DFT results

compound	symmetry	case	theory	remark	Sr 3d binding energy shift relative to defect-free bulk in the initial-state approximation (single atom 3.3 Å from the defect centre) [eV]	initial-state contribution to the Sr 3d XPS binding-energy shift from the pristine crystal, averaged over 7 atoms 3.4 Å from the defect centre [eV]	titanium 2p initial-state core-level shift (CLS) in binding energy with respect to the pristine crystal, for the one atom with the lower value among 2 inequivalent types 3.9 Å from the center of the defect [eV]	initial-state Ti 2p core-level binding energy shift relative to the pristine crystal for an atom 3.9 Å from the defect center (higher value of 2 inequivalent site types at that distance) [eV]
tetragonal strontium titanium oxide	I4/mcm, tetragonal	substitutional vanadium on the titanium site, in the q = +1 charge state	r2SCAN	such values missed their lab check, which had only other elements	0.01	-0.02	-0.08	0.02